First-principles data

Rb$_{2}$SiH$_{5}$F [I4mm, No. 107], neutral vacancy on the H sublattice (site 1 of 2), supercell size: 36 atoms, reference: pure elements | HSE (remark: doubtful: it includes the strain energy of another functional's geometry) | defect formation enthalpy ΔH$_{f}$: 1.50 eV
Fe$_{15}$Pd [Pm-3m, No. 221], neutral vacancy on the Fe sublattice (site 1 of 4), Fe-rich limit, 32-atom supercell | LDA | defect formation enthalpy ΔH$_{f}$: 1.88 eV
HfZr$_{4}$C$_{4}$ [I4/m, No. 87], neutral vacancy on the C sublattice, supercell size: 36 atoms, reference: pure elements | r²SCAN+SOC (remark: doubtful: it includes the strain energy of another functional's geometry) | defect formation enthalpy ΔH$_{f}$: 2.30 eV
Ag$_{4}$Zn$_{3}$ [Cmmm, No. 65], neutral vacancy on the Zn sublattice, Zn-rich limit, 28-atom supercell | HSE (remark: doubtful: it includes the strain energy of another functional's geometry) | defect formation enthalpy ΔH$_{f}$: 0.34 eV
Ga8Te3Se4S [Pm], neutral S-on-Te antisite (site 2 of 3), 32-atom cell, from the pure elements | r²SCAN+D3(BJ) | defect formation enthalpy ΔH$_{f}$: -0.77 eV
RhGaSe$_{3}$, neutral vacancy on the Rh sublattice in a sheet, supercell size: 20 atoms, reference: pure elements | r²SCAN (remark: doubtful: the cell, or its vacuum, may be too small for this result) | defect formation enthalpy ΔH$_{f}$: 2.55 eV
Cs2IrFCl5 [I4mm], neutral Cl vacancy (site 2 of 2), 36-atom cell, from the pure elements | r²SCAN | defect formation enthalpy ΔH$_{f}$: 1.78 eV
Nb$_{12}$Al$_{3}$Sn [Pmmm, No. 47], neutral vacancy on the Nb sublattice (site 3 of 5), supercell size: 32 atoms, reference: pure elements | GGA-PBEsol | defect formation enthalpy ΔH$_{f}$: 2.47 eV
Sc$_{3}$Ir$_{2}$NiSn$_{3}$ [P31m, No. 157], neutral vacancy on the Sn sublattice, supercell size: 27 atoms, reference: pure elements | HSE (remark: doubtful: it includes the strain energy of another functional's geometry) | defect formation enthalpy ΔH$_{f}$: 3.12 eV
MgPd$_{5}$Bi [P4/mmm, No. 123], neutral Mg self-interstitial, supercell size: 28 atoms, reference: pure elements | GGA-PBEsol | defect formation enthalpy ΔH$_{f}$: -1.65 eV
SnSi$_{6}$C$_{7}$ [R3, No. 146], neutral vacancy on the Si sublattice (site 2 of 2), supercell size: 28 atoms, reference: pure elements | WC (remark: doubtful: it includes the strain energy of another functional's geometry) | defect formation enthalpy ΔH$_{f}$: 7.97 eV
CeIrAlH$_{2}$ [P6$_{3}$/mmc, No. 194], neutral C interstitial defect, supercell size: 30 atoms, reference: pure elements | GGA-PBEsol | defect formation enthalpy ΔH$_{f}$: 1.62 eV
La$_{2}$PdAgGe$_{2}$ [P-6m2, No. 187], neutral N interstitial defect, supercell size: 24 atoms, reference: pure elements | optB88-vdW (remark: doubtful: it includes the strain energy of another functional's geometry) | defect formation enthalpy ΔH$_{f}$: -1.03 eV
CaYNi$_{2}$As$_{2}$ [P-3m1, No. 164], neutral vacancy on the As sublattice, supercell size: 24 atoms, reference: pure elements | r²SCAN | defect formation enthalpy ΔH$_{f}$: 4.46 eV
Zr$_{5}$P$_{2}$Se$_{4}$ [C2/m, No. 12], neutral vacancy on the Zr sublattice (site 2 of 3), supercell size: 33 atoms, reference: pure elements | MS-B86bl (remark: doubtful: it includes the strain energy of another functional's geometry) | defect formation enthalpy ΔH$_{f}$: 2.16 eV
RuAl12 [Im-3], neutral C interstitial, 26-atom cell, Al-rich | MS-PBEl (remark: doubtful: it includes the strain energy of another functional's geometry) | defect formation enthalpy ΔH$_{f}$: 1.71 eV
W2SSe3 [Imm2], neutral W interstitial, 24-atom cell, from the pure elements | r²SCAN+rVV10 (remark: doubtful: the cells may differ in a second way, such as a distortion that only some of them made, so their differences needn't come from the stated change) | defect formation enthalpy ΔH$_{f}$: 4.63 eV
Ca2Cu3AlGe4 [P-4m2], neutral O interstitial, 30-atom cell, from the pure elements | mBEEF (remark: doubtful: it includes the strain energy of another functional's geometry) | defect formation enthalpy ΔH$_{f}$: -2.35 eV
CaAg$_{6}$In$_{6}$ [C2/m, No. 12], neutral vacancy on the In sublattice (site 2 of 3), supercell size: 26 atoms, reference: pure elements | GGA-PBEsol | defect formation enthalpy ΔH$_{f}$: 1.12 eV
FeNi7 [P4/mmm], neutral Fe vacancy, 32-atom cell, Fe-rich | r²SCAN | defect formation enthalpy ΔH$_{f}$: 2.09 eV
SrCrF4 [I4/mcm], neutral Cr-on-Sr antisite, 24-atom cell, from the pure elements | LAK (remark: doubtful: it includes the strain energy of another functional's geometry) | defect formation enthalpy ΔH$_{f}$: 5.43 eV
In$_{2}$GaBAs$_{4}$ [Pmm2, No. 25], neutral As-on-In antisite, supercell size: 32 atoms, reference: pure elements | r²SCAN+D3(BJ) | defect formation enthalpy ΔH$_{f}$: 1.88 eV
Ni$_{6}$InSb [P-6m2, No. 187], neutral In-on-Ni antisite (site 1 of 2), supercell size: 24 atoms, reference: pure elements | r²SCAN+rVV10 | defect formation enthalpy ΔH$_{f}$: 1.14 eV
Y$_{2}$SnN [R-3m, No. 166], neutral vacancy on the Sn sublattice, supercell size: 28 atoms, reference: pure elements | HSE (remark: doubtful: it includes the strain energy of another functional's geometry) | defect formation enthalpy ΔH$_{f}$: 2.29 eV